Calculated properties

## NiPtF6 in R-3, (10-14) surface, ending in half a plane of F over half a plane of F and NiPtF2
r2SCAN+U results
magnetic moment within the atomic spheres of the uppermost Ni atoms: 1.70 μ_B

## HgIn in R-3m, (10-11) surface, ending in half a plane of In over Hg
r²SCAN results
outward displacement of the outermost In atoms relative to the slab centre: -0.33 Å

## (101)-oriented GaRh2YCa surface in Imm2, Ga-terminated, with Y beneath and, on the other side, Ca-terminated, with 2 Rh beneath
r²SCAN results
avg. surface energy γs: 1.33 J/m2
mean tensile surface stress τ (in-plane average): 2.2 N/m

## kesterite SnZnCuAgSe4, Sr_Ag
DD-RSH-CAM results
(+/0) thermodynamic transition level above the valence band edge: 1.06 eV
(+/0) thermodynamic transition level below the conduction band edge: 0.00 eV

## Sr2CoZnN in P4/mmm, (110) surface, ending in half a plane of Sr over CoZnN
r²SCAN results
magnetic moment within the atomic spheres of the uppermost Co atoms: 1.34 μ_B

## BaAs2 in Pc, V_Ba, site 2a at 0.55 0.42 0.2, in the growth that favours it most
r2SCAN+rVV10 with HSE06 band edges results
remark: further charges may be stable
defect formation energy at the valence band maximum (q = -2): 1.98 eV

## Cd4Te3Se in P-43m, migration of the Se interstitial, path: the easiest
HSE06 on a learned potential's paths results
activation energy for migration: 0.61 eV

## 2H-tungsten disulphide, nearest-neighbor N_S–V_W pair
HSE results
remark: N_S–v_W(-3) may not be converged
association energy (energy released on pairing) for N_S^- + V_W^2- ⇌ (N_S–V_W)^3-: -1.01 eV